First-principles data

Within rVV10, C2N4O4Se3 (C2/c, monoclinic) is found to have a V/N of 15.8 Å³ per atom.

Within r2SCAN+SOC, Nb5Cd (Cmmm, orthorhombic) is found to have a V/N of 18.3 Å³ per atom.

Within r²SCAN, ordered Mg3Ga0.5Al0.5 (P4/mmm, tetragonal) is found to have a V/N of 20.3 Å³ per atom.

ordered ScSb0.5As0.5 (R-3m, rhombohedral) was studied in PBEsol, where its V/N equals 22.1 Å³ per atom.